DFT results

r2SCAN-D4/SMD//B3LYP-D4 predicts that the aqueous cleavage of the Si-O bond of Si(OSiH3)F2-OSiH3 (a cluster model of SiO2) by HF2⁻ (2 further explicit waters, etchant at 1 mol/L, associative path) (remark: this method missed its lab check) has a Gibbs free energy of activation ΔG‡ at 25 °C for the greatest climb from the reactants or any previously reached minimum of 21.3 kJ/mol and a log10(k_Eyring/s⁻¹) per bond at 25 °C with 1 mol/L etchant of 9.1.